Simulation summary

r2SCAN+D4 run on CuAu-ordered GaSb0.5As0.5 finished: highest zone-centre vibration of the computed cell = 248.7 cm⁻¹
r2SCAN+D3(BJ) run on Br2ClSc in No. 6 finished: highest zone-centre vibration of the computed cell = 331.9 cm⁻¹
PBEsol run on ilmenite-type MgGeO3 in R-3 finished: highest zone-centre vibration of the computed cell = 686.4 cm⁻¹
PET-MAD-S 1.6+D3(BJ) (machine-learned potential) run on S2Sb2Te in No. 12 finished: highest zone-centre vibration of the computed cell = 269.0 cm⁻¹
PBEsol run on Pb3Zn in No. 221 finished: highest zone-centre vibration of the computed cell = 82.87 cm⁻¹
PET-OMat-S+D3(BJ) (machine-learned potential) run on AlGa2InN10Sc6 in No. 38 finished: highest zone-centre vibration of the computed cell = 680.1 cm⁻¹, energy of mixing from Sc3GaAlN5 and Sc3GaInN5 in the I4mm structure = 8.990 meV/atom
PBEsol run on zircon-type scandium orthoarsenate finished: highest zone-centre vibration of the computed cell = 884.1 cm⁻¹
r2SCAN+rVV10 run on As2S3 (diarsenic trisulfide) in No. 12 finished: highest zone-centre vibration of the computed cell = 354.5 cm⁻¹
PBE run on half-Heusler PdSnZr finished: highest zone-centre vibration of the computed cell = 202.0 cm⁻¹
MACE-MPA-0 (machine-learned potential) run on AlGaIn2O6 in No. 6 finished: highest zone-centre vibration of the computed cell = 751.8 cm⁻¹, energy of mixing from GaAl3O6 and GaIn3O6 in the Pm structure = 89.63 meV/atom
GFN1-xTB (tight binding) run on SiSn in F-43m finished: highest zone-centre vibration of the computed cell = 360.5 cm⁻¹
SevenNet-0 (machine-learned potential) run on Al2N5Sc2Y in No. 12 finished: highest zone-centre vibration of the computed cell = 617.4 cm⁻¹
PBEsol run on Sc3AlN4 in P-43m finished: highest zone-centre vibration of the computed cell = 627.8 cm⁻¹, energy of mixing from AlN and ScN in the F-43m structure = 70.86 meV/atom
PET-OMat-S (machine-learned potential) run on zinc blende gallium(III) nitride finished: highest zone-centre vibration of the computed cell = 646.0 cm⁻¹
MACE-MPA-0 (machine-learned potential) run on BrCdCsI2 in No. 123 finished: highest zone-centre vibration of the computed cell = 141.0 cm⁻¹
PBE+U run on BaO6SrZr2 in No. 160 finished: highest zone-centre vibration of the computed cell = 791.5 cm⁻¹